Calculated properties

interstitial O near the interface of amorphous Al2O3 on amorphous InGaZn4O7, 4.3 Å into the amorphous InGaZn4O7 from interface 1, bonded to 1 Ga + 1 In + 2 Zn at charge 0, bonded to 2 Al + 1 In + 1 Zn at charge -2 / HSE06 (remark: one site in one model; a metastable level; the glass itself may hold the carrier; includes a wider rearrangement of the stack; not converged with the cell's size; its depth differs with its charge; this method missed its lab check) / transition level above valence band of amorphous InGaZn4O7 (-1/-2) 0.79 eV / transition level below conduction band of amorphous InGaZn4O7 (-1/-2) 1.69 eV / transition level above valence band of amorphous Al2O3 (-1/-2) 0.58 eV / transition level below conduction band of amorphous Al2O3 (-1/-2) 4.86 eV
C_O with added H near the a-HfO2/a-InGaZn4O7 interface, 3.7 Å into the amorphous InGaZn4O7 from interface 1 / HISS (remark: one site in one model; one charge is only metastable; the passivant doesn't stay bonded at the defect; includes a wider rearrangement of the stack; an unsure charge correction; the same calculation in HSE06 missed its lab check) / transition level above valence band of amorphous InGaZn4O7 (+5/+4) 5.82 eV